Simulation summary

HSE06 predicts that Mg on Hf's site next to interstitial Cu in monoclinic HfO2 (P21/c) (charge +2, spin 1/2, about C1 symmetry, nucleus: Cu with 4 O at 1.81 to 1.84 Å, 1 Mg at 2.49 Å and 1 Hf at 2.65 Å, part of the defect, 3.57 Å from the atom with the most spin) (remark: transition-metal guests' couplings missed their lab check) has a ⁶³Cu HFC principal component of least magnitude of -5.73 MHz, an intermediate-magnitude principal value of the ⁶³Cu hyperfine tensor of -6.70 MHz, a largest-magnitude principal value of the ⁶³Cu hyperfine tensor of -7.68 MHz and a ⁶³Cu Fermi contact term due to core polarisation of 0.50 MHz.